{"formula": "CrOCl", "case": "sheet", "xc": "revPBE", "electron affinity χ [eV]": 4.62}
{"formula": "SSeZr", "case": "nanosheet, isotropic in-plane strain of +1%", "xc": "optB86b-vdW", "remark": "doubtful", "electron affinity χ [eV]": 5.29}
{"formula": "ordered SnSe0.5Te1.5", "case": "nanosheet", "xc": "PW91", "remark": "doubtful", "electron affinity χ [eV]": 4.58}
{"formula": "ordered Hf0.5Ti0.5SSe", "case": "nanosheet", "xc": "HSE06", "electron affinity χ [eV]": 5.14}
{"formula": "GaS", "case": "sheet", "xc": "PBE", "electron affinity χ [eV]": 3.93}
{"formula": "GeS", "case": "nanosheet, isotropic in-plane strain of +1.2%", "xc": "WC", "electron affinity χ [eV]": 3.43}
{"formula": "AsSbSeTe2", "case": "nanosheet, in the ScSbSeTe2 lattice", "xc": "HSEsol", "remark": "doubtful: the step to a band edge, which was taken from another method's bands, may not hold here", "electron affinity χ [eV]": 5.11}
{"formula": "AgBr", "case": "nanosheet", "xc": "HSE06", "electron affinity χ [eV]": 4.20}
{"formula": "GaSe", "case": "nanosheet", "xc": "r2SCAN", "electron affinity χ [eV]": 3.84}
{"formula": "HfSe6SnZr", "case": "nanosheet", "xc": "LDA", "electron affinity χ [eV]": 6.00}
{"formula": "ordered MoS0.5Se1.5", "case": "nanosheet", "xc": "RPBE", "remark": "doubtful", "electron affinity χ [eV]": 3.79}
{"formula": "HfSSe5Sn2", "case": "nanosheet, isotropic in-plane strain of -0.75%", "xc": "PBEsol", "electron affinity χ [eV]": 5.53}
{"formula": "ordered SnSe0.5Te0.5", "case": "nanosheet, isotropic in-plane strain of +1%", "xc": "r2SCAN", "remark": "doubtful: the k-points may have missed a band edge, or a crossing of bands", "electron affinity χ [eV]": 3.37}
{"formula": "CuTe2Cl", "case": "sheet", "xc": "HSE06+D3(BJ)", "electron affinity χ [eV]": 3.96}
{"formula": "Sb2SeTe2", "case": "sheet, +1% uniaxial strain along a shortest lattice vector", "xc": "r2SCAN", "electron affinity χ [eV]": 4.41}
{"formula": "ordered Hf0.5Zr0.5NBr", "case": "nanosheet, +6% in-plane uniaxial strain perpendicular to the shortest lattice vector, other dimensions fixed", "xc": "LDA", "electron affinity χ [eV]": 4.81}